| crystal | system | functional | remark | result |
|---|---|---|---|---|
| a-SiO₂ (4.1 OH/nm²) | inhibitor layer of FC6H4NH2 (bound by FC6H4NH2 + OH* → C6H5NF* + H2O), 1.45 nm² cell | optB88-vdW//r2SCAN+rVV10 | r2SCAN+rVV10 missed its lab check on layers' densities and losses; one patch of a glass that a learned potential made; the full layer is unfavourable at 200 °C and 100 Pa; the slab has a lower form; this layer may not form | reaction energy per added molecule (from 2.8 to 3.4 per nm²) 0.13 eV; reaction energy per added molecule (from 3.4 to 4.1 per nm²) 0.71 eV |
| Ru(0001)-(2×2)-O (0.25 ML, hcp sites) | inhibitor layer of aniline (bound by aniline → C6H6N* + ½ H2), 1.76 nm² cell | r2SCAN+rVV10 | this method missed its lab check on layers' densities and losses | reaction energy per added molecule (from 3.4 to 4 per nm²) -1.15 eV; reaction energy per added molecule (from 4 to 4.5 per nm²) 1.12 eV |
| bare α-Al2O3(0001) | ordered monolayer of the phosphonic acid C2H7O3P (R-PO(OH)2 → RPO3H* + H*, R = ethyl, H* on a surface anion) | rev-vdW-DF2 | not checked against measurements; a small difference, which magnifies errors; at one density or more, protons moved, so the layer isn't quite the equation's product; at one density or more, includes a rearrangement of the surface | reaction energy per added molecule (on going from 2.56 to 3.41 per nm², negative if favourable) -1.5 eV; reaction energy per added molecule (on going from 3.41 to 5.11 per nm², negative if favourable) -3.0 eV |
| bare Ir(111) | inhibitor layer of aniline (bound by aniline → aniline*), 1.59 nm² cell | rev-vdW-DF2//r2SCAN+rVV10 | r2SCAN+rVV10 missed its lab check on layers' densities and losses | reaction energy per added molecule (from 0 to 0.6 per nm²) -2.49 eV |
| amorphous Si₃N₄ surface with 4.3 NH₂ nm⁻² and 4.3 NH nm⁻² | inhibitor layer of benzenethiol (bound by PhSH + NH2* → C6H5S* + NH3), 1.16 nm² cell | optB88-vdW//r2SCAN+rVV10 | r2SCAN+rVV10 missed its lab check on layers' densities and losses; one patch of a glass that a learned potential made; the slab has a lower form; this layer may not form | reaction energy per added molecule (from 0 to 0.9 per nm²) -0.53 eV; reaction energy per added molecule (from 0.9 to 1.7 per nm²) -0.51 eV; reaction energy per added molecule (from 1.7 to 2.6 per nm²) -0.44 eV; reaction energy per added molecule (from 2.6 to 3.4 per nm²) -0.03 eV; reaction energy per added molecule (from 3.4 to 4.3 per nm²) 0.76 eV |
| a-HfO₂ (6.7 OH/nm²) | inhibitor layer of benzenethiol (bound by PhSH + OH* → C6H5S* + H2O), 1.19 nm² cell | optB88-vdW//r2SCAN+rVV10 | r2SCAN+rVV10 missed its lab check on layers' densities and losses; one patch of a glass that a learned potential made; the full layer is unfavourable at 200 °C and 100 Pa | reaction energy per added molecule (from 3.3 to 4.2 per nm²) 0.25 eV; reaction energy per added molecule (from 4.2 to 5 per nm²) 1.32 eV |
| bare W(110) | inhibitor layer of chlorotrimethylsilane (bound by SiMe3Cl → SiC3H9* + Cl*), 1.48 nm² cell | rev-vdW-DF2//r2SCAN+rVV10 | r2SCAN+rVV10 missed its lab check on layers' densities and losses; its electronic state is in doubt | reaction energy per added molecule (from 0 to 0.7 per nm²) -2.08 eV; reaction energy per added molecule (from 0.7 to 1.3 per nm²) -2.19 eV; reaction energy per added molecule (from 1.3 to 2 per nm²) -2.01 eV; reaction energy per added molecule (from 2 to 2.7 per nm²) -0.28 eV |
| Cl-terminated Si(100)-(2×1), one Cl per surface dimer atom | inhibitor layer of butanethiol (bound by BuSH + Cl* → C4H9S* + HCl), 1.18 nm² cell | ωB97M-V//r2SCAN+rVV10 | r2SCAN+rVV10 missed its lab check on layers' densities and losses; this layer may not form | reaction energy per added molecule (from 0 to 0.8 per nm²) 0.06 eV; reaction energy per added molecule (from 0.8 to 1.7 per nm²) 0.05 eV; reaction energy per added molecule (from 1.7 to 2.5 per nm²) -0.10 eV; reaction energy per added molecule (from 2.5 to 3.4 per nm²) 0.05 eV; reaction energy per added molecule (from 3.4 to 4.2 per nm²) 0.06 eV; reaction energy per added molecule (from 4.2 to 5.1 per nm²) 0.23 eV |
| bare rutile TiO2(110) | ordered monolayer of the thiol C18H38S (R-SH → RS* + H*, R = octadecyl, H* on a surface anion) | optB88-vdW on rev-vdW-DF2 geometries | not checked against measurements; sensitive to the slab's thickness; a small difference, which magnifies errors; at one density or more, not every molecule is bonded to the surface; at one density or more, protons moved, so the layer isn't quite the equation's product | reaction energy per added molecule (on going from 3.49 to 5.23 per nm², negative if favourable) -2.3 eV |
| bare copper(111) | inhibitor layer of tris(dimethylamino)(methyl)silane (bound by SiMe(NMe2)3 → SiC7H20N3* + ½ H2), 1.48 nm² cell | rev-vdW-DF2//r2SCAN+rVV10 | r2SCAN+rVV10 missed its lab check on layers' densities and losses; this layer may not form | reaction energy per added molecule (from 0 to 0.7 per nm²) 0.24 eV; reaction energy per added molecule (from 0.7 to 1.3 per nm²) -0.34 eV |
| (110) face of bare tantalum | ordered monolayer of the phosphonic acid C12H27O3P (R-PO(OH)2 → RPO3H* + ½ H2, R = dodecyl) | BEEF-vdW on rev-vdW-DF2 geometries | not checked against measurements; a small difference, which magnifies errors | reaction energy per added molecule (on going from 3.72 to 4.35 per nm², negative if favourable) -4.7 eV; reaction energy per added molecule (on going from 4.35 to 5.21 per nm², negative if favourable) -0.8 eV |
| pristine (001) facet of monoclinic-phase WO₃ | ordered monolayer of the thiol C18H38S (R-SH → RS* + H*, R = octadecyl, H* on a surface anion) | r2SCAN+rVV10 on rev-vdW-DF2 geometries | not checked against measurements; a small difference, which magnifies errors; at one density or more, protons moved, so the layer isn't quite the equation's product | reaction energy per added molecule (on going from 1.84 to 3.69 per nm², negative if favourable) -2.5 eV |
| wurtzite CoO(0001) with 5.7 bridging OH per nm² (a model of native cobalt oxide) | inhibitor layer of acetylacetone (enol) (bound by Hacac + OH* → C5H7O2* + H2O), 1.40 nm² cell | optB88-vdW//r2SCAN+rVV10 | r2SCAN+rVV10 missed its lab check on layers' densities and losses; this method nearly closes the oxide's gap | reaction energy per added molecule (from 0 to 0.7 per nm²) -0.84 eV; reaction energy per added molecule (from 0.7 to 1.4 per nm²) -0.84 eV; reaction energy per added molecule (from 1.4 to 2.1 per nm²) -0.97 eV; reaction energy per added molecule (from 2.1 to 2.8 per nm²) -0.62 eV; reaction energy per added molecule (from 2.8 to 3.6 per nm²) 0.18 eV |
| bare Mo(110) | inhibitor layer of pyrrole (bound by pyrrole → C4H4N* + ½ H2), 1.54 nm² cell | optB88-vdW//r2SCAN+rVV10 | r2SCAN+rVV10 missed its lab check on layers' densities and losses; the full layer is unfavourable at 200 °C and 100 Pa | reaction energy per added molecule (from 3.9 to 4.6 per nm²) -0.16 eV; reaction energy per added molecule (from 4.6 to 5.2 per nm²) -0.01 eV |
| uncoated TiN(100) substrate | ordered monolayer of the alkyne C6H10 (R-C≡CH → RCC* + ½ H2, R = butyl) | rev-vdW-DF2 | not checked against measurements; a small difference, which magnifies errors | reaction energy per added molecule (on going from 3.20 to 3.74 per nm², negative if favourable) -0.5 eV; reaction energy per added molecule (on going from 3.74 to 4.48 per nm², negative if favourable) -0.1 eV |
| bare Ag(111) | ordered monolayer of the thiol C12H10S (R-SH → RS* + ½ H2, R = biphenyl-4-yl) | r2SCAN+rVV10 on rev-vdW-DF2 geometries | not checked against measurements; without the metal adatoms that real thiolates bind; a small difference, which magnifies errors | reaction energy per added molecule (on going from 3.47 to 3.97 per nm², negative if favourable) -1.1 eV; reaction energy per added molecule (on going from 3.97 to 4.63 per nm², negative if favourable) -1.5 eV |